- Rb<sub>2</sub>KNb<sub>3</sub>O<sub>9</sub> (space group P3m1): r2SCAN excess enthalpy over a mechanical mixture of R3m KNbO<sub>3</sub> and R3m RbNbO<sub>3</sub> 2.347 meV/atom